- triclinic C₆H₈I₄Hg₂N₂ [No. 2], external pressure of 4 GPa: rVV10 average volume per atom 15 A^3/atom
- monoclinic C₈H₈Br₄ [No. 14]: r2SCAN+D4+SOC calculated E_gap 3.6 eV
- baddeleyite-type scandium oxyfluoride, +2% (001) biaxial strain: PBEsol E_strained − E_unstrained 7.505 meV/atom, direction-averaged in-plane stress σip (positive for tension) 5.147 GPa
- RbBe4As3 [P4/mmm], on the lattice of CsBe4As3: r2SCAN hole effective mass (harmonic mean over directions) 0.287 m_e
- Sc3ZnC [Cmcm]: MACE-MPA-0 (machine-learned potential) arithmetic mean of the Voigt and Reuss shear moduli 38.45 GPa, VRH Young's modulus 98.01 GPa, Poisson's ratio (Hill) 0.275, polycrystalline P-wave velocity 5.616 km/s, transverse wave speed cT in a polycrystalline solid 3.130 km/s, Debye characteristic temperature from elastic data 396.2 K
- orthorhombic Ta₅Ga₆ [No. 65], external pressure of 5 GPa: WC density of states N(E) averaged over approximately EF ± 0.4 eV 0.426 states/eV per atom
- monoclinic Ni₃Au₃Sn₂ [No. 6], +0.8% (001) biaxial strain: PBEsol average volume per atom 15 A^3/atom
- rhombohedral PbTl₂Se₂O₈ [No. 166]: LDA (remark: doubtful) conduction-band effective mass 0.73 m_e
- LaY5Sb6 [C2/m], +4.5% shear strain between [100] and [010]: PBEsol density of states N(E) averaged over approximately EF ± 0.4 eV 0.180 states/eV per atom, E_strained − E_unstrained 6.980 meV/atom, shear stress 1.673 GPa
- Al2V3Mo2 [R-3m]: PBEsol density of states N(E) averaged over approximately EF ± 0.2 eV 0.739 states/eV per atom, arithmetic mean of the Voigt and Reuss shear moduli 72.45 GPa, VRH Young's modulus 193.0 GPa, stiffness matrix element C11 314.3 GPa, stiffness matrix element C12 148.2 GPa, stiffness matrix element C13 121.1 GPa
- NaUO4 [R-3m]: PBEsol (remark: without LO-TO splitting) highest optical phonon frequency at Γ 751 cm-1
- tetragonal Ni₆InGaN [No. 129]: LAK calculated E_gap 0.0 eV
- orthorhombic Sn₃GeSi₂ [No. 21]: r2SCAN hole effective mass (harmonic mean over directions) 0.068 m_e, total energy with respect to the I-4m2-ordered phase -0.196 meV/atom
- monoclinic Ru₃Cu₂Co₂ [No. 12]: PBEsol average volume per atom 12 A^3/atom
- Hf2Zr4RuSn2 [Amm2]: HSE06 density of states N(E) averaged over approximately EF ± 0.2 eV 0.727 states/eV per atom
- monoclinic Pt₂NiAgCo₈ [No. 10], uniaxial [010] strain of +2%: PBEsol lattice constant a 5.116 Å, b-axis lattice constant 3.633 Å, lattice parameter c 8.083 Å, mass density 11.96 g cm⁻³, average nearest-neighbor distance 2.444 Å, shortest Ag–neighbor distance in the first coordination shell 2.558 Å
- cubic La₃RuSn [No. 221], external pressure of 1 GPa: PBEsol average volume per atom 30 A^3/atom
- wolframite-type GaTaO4 [P2/c]: MACE-MPA-0+D3(BJ) (machine-learned potential) arithmetic mean of the Voigt and Reuss shear moduli 85.07 GPa, VRH Young's modulus 222.5 GPa, Poisson's ratio (Hill) 0.308, polycrystalline P-wave velocity 6.166 km/s, transverse wave speed cT in a polycrystalline solid 3.248 km/s, Debye characteristic temperature from elastic data 489.1 K
- monoclinic ordered Ga₀.₄Al₀.₆P [No. 8], uniaxial [100] strain of +1.5%: PBEsol optical transition energy (median) 4.509 eV, E_strained − E_unstrained 1.995 meV/atom, uniaxial stress (+ tensile, − compressive) 2.156 GPa
- AlBN2 [Pmm2], at 6 GPa: revTPSS hole effective mass (harmonic mean over directions) 1.156 m_e
- Ti2SnPtTe8 [P2/m]: MGGAC density of states N(E) averaged over approximately EF ± 0.4 eV 0.396 states/eV per atom
- TiTa2 [P63/mmc]: PBEsol average volume per atom 18 A^3/atom
- rhombohedral CrSiSe₃ [No. 148]: PBE0 max. atomic spin moment ms 3.251 Bohr magnetons
- tetragonal MgSc₄Al₅ [No. 123], +3% biaxial (001) strain at constant perpendicular cell length: r2SCAN+D3(BJ) density of states N(E) averaged over approximately EF ± 0.2 eV 0.533 states/eV per atom, E_strained − E_unstrained 17.02 meV/atom, direction-averaged in-plane stress σip (positive for tension) 4.540 GPa
- monoclinic AgHgInTe₃ [No. 8]: HSE06 calculated lowest direct band-gap energy E_dir 0.402 eV
- trigonal Zr₂N₂Te [No. 164], uniaxial [11-20] strain of +1.5%: PBEsol average volume per atom 16 A^3/atom
- KVSe2 [P63/mmc]: GW (G₀W₀@PBEsol) calculated lowest direct band-gap energy E_dir 0.855 eV
- BaAg2SnSe4 [P-42c]: MS1 (remark: doubtful: the cell's symmetry or starting geometry may have kept it from a lower structure) density of states N(E) averaged over approximately EF ± 0.4 eV 0.328 states/eV per atom
- tetragonal Ta₄Os₂NiPdSn₄ [No. 82]: r2SCAN+rVV10 (remark: doubtful) hole effective mass (harmonic mean over directions) 0.465 m_e
- cubic TiRhAuSn [No. 216], lattice fixed to that of TiRhCuSn: LDA density of states N(E) averaged over approximately EF ± 0.2 eV 0.702 states/eV per atom, mean Fermi velocity ⟨vF⟩ 3.067 10⁵ m/s
- Y2Cr2C3 [C2/m], -2% biaxial strain in the (001) plane: LDA density of states N(E) averaged over approximately EF ± 0.2 eV 0.628 states/eV per atom
- tetragonal Sr₂FeIr₄Ge₃ [No. 115], uniaxial [110] strain of +0.75%: r2SCAN magnetic moment 0.4 μB per atom